HfCo4As2 (#136) by r²SCAN (remark: doubtful) => cell volume per atom 13.2 Å³ per atom
cadmium metaniobate (#12) by MS-PBEl => cell volume per atom 13.8 Å³ per atom
Ti2TaMoC3 (#2) by PBEsol => cell volume per atom 11.5 Å³ per atom
Ba2AuO2F (#166) by r²SCAN => cell volume per atom 22.3 Å³ per atom